{"compound": "LiAgIn4Se6I2", "space_group": "P1, No. 1", "method": "DFT-r2SCAN", "remark": "doubtful: it includes the strain energy of another functional's geometry", "mixing energy relative to AgIn2Se3I and LiIn2Se3I in the Cm structure [meV/atom]": -0.134}